Within r2SCAN0, Cd6Te5Se (space group Cm) is found to have a mixing enthalpy with respect to R3m CdSe and R3m CdTe of 8.847 meV/atom.